First-principles data

| formula | symmetry | system | functional | remark | result |
|---|---|---|---|---|---|
| gas-phase ion-pair formation e⁻ + GeMe3(NH2) → GeMe3⁺ + NH2⁻ + e⁻ | - | - | ωB97M-V//ωB97X-D3(BJ) | not checked against measurements | 0 K thermochemical threshold energy 9.35 eV |
| Ru(0001) under 1.5% of biaxial tension | - | - | r2SCAN+rVV10 | - | d-band center of surface-layer Ru relative to the Fermi level -1.52 eV |
| the (010) surface of polar orthorhombic (Pca21) HfO2 | - | polar axis c, with water at a chemical potential of -1.5 eV from a free molecule's energy at 0 K, lowest termination found | r2SCAN+rVV10 | this method missed its lab check | surface energy 1.69 J/m² |
| amorphous In-Ga-Zn-O (In:Ga:Zn = 5:1:6) | - | O atom (bonded to 3 In at 2.14 to 2.21 Å), defect-free, quenched sample 2 | r2SCAN with semicore states | such values missed their lab check; a learned potential made the glass | ¹⁷O quadrupolar coupling constant C_Q -1.18 MHz |
| anatase TiO2 | I41/amd | S on O's site | DD-RSH-CAM | - | r_min(S–O), charge state q = +6 1.52 Å; off-center distance of the S dopant, charge state +6 2.04 Å; r_min(S–Ti), charge state q = 0 2.27 Å; off-center distance of the S dopant, charge state 0 0.61 Å |
| bare W(110) slab | - | reaction pyrrole → NC4H4* + H* (by N-H scission), 1.13 nm² cell | r2SCAN+rVV10 | this method missed its lab check on barriers | activation barrier from the adsorbed state 0.97 eV; E_TS − E(separated reactants) -1.78 eV |
| fragmentation pathway [ReO2Br]⁺ → ReOBr + [O]⁺ (gas phase) | - | - | ωB97M-V//ωB97X-D3(BJ) | not checked against measurements | 0 K dissociation energy 10.65 eV |
| clean α-Al2O3(0001) surface with an adsorbed Ti_4 cluster | - | lowest form found, unreacted with the surface | HSE06+D3(BJ)//r2SCAN+rVV10 | the same calculation in r2SCAN+rVV10 missed its lab check; the flat form isn't level | energy released per atom when isolated adatoms aggregate into the cluster (positive if exothermic) 0.40 eV; average binding energy per atom of the supported cluster, free-atom reference (positive = bound) 3.77 eV; fragmentation energy, N → 2 + 2 atoms, both fragments adsorbed 0.63 eV |
| (10-10)-plane 180° domain wall of wz-Al0.917Mg0.056Ta0.028N | - | the zigzag inversion boundary IDB*, one random arrangement of 216 sites | r2SCAN+rVV10 | - | average aluminum bond length within a domain 1.894 Å; average magnesium bond length within a domain 2.033 Å; average tantalum bond length within a domain 1.941 Å; ⟨d(Al)⟩ at the DW 1.888 Å; ⟨d(Mg)⟩ at the DW 2.033 Å; ⟨d(Ta)⟩ at the DW 1.944 Å |
| cubic zinc-blende AlN with 16.7% of the cations substituted by Nd | - | stress-free, one quasi-random Al40Nd8N48 cell | HSE06 on r2SCAN+rVV10 geometries | not checked against measurements | energy relative to the wurtzite phase 71.4 meV per formula unit |
| Na on free-standing 1L h-BN with an H-passivated single-ring hexavacancy, one H on each of its 6 edge atoms | - | - | rev-vdW-DF2 on r2SCAN+rVV10 geometries | not checked against measurements | penetration barrier through the sheet from the landing site 1.17 eV |
| α-quartz SiO2 | P3221 | Al on Si's site next to C on Si's site, charge 0, spin 1/2, about C1 symmetry, nucleus: Al with 4 O at 1.70 to 1.84 Å, part of the defect, 3.62 Å from the atom with the most spin | PBEsol on HSE06 geometries | the isotropic part lacks core polarization | a_iso(²⁷Al) -0.47 MHz; axial part b of the aluminum-27 hyperfine interaction (A∥ = A_iso + 2b) 0.40 MHz |